DFT results

trigonal As2Ca2Sr (space group P-3m1), biaxially strained by +1.2% in the (0001) plane | HSE06 hybrid DFT | computed E_gap 2.12 eV
monoclinic ordered BeZnTe0.5Se1.5 (space group Pm) | r2SCAN meta-GGA | ε(0) 8.9
monoclinic ordered CdS0.5Se0.25Te0.25 (space group C2/m) | PET-OMat-S (machine-learned potential) (remark: without LO-TO splitting) | ω_max(Γ) 207 cm⁻¹
monoclinic GeSe2Y3 (space group C2/m) | SevenNet-l3i5 (machine-learned potential) | maximum zone-centre vibrational frequency of the computational cell 216.5 cm⁻¹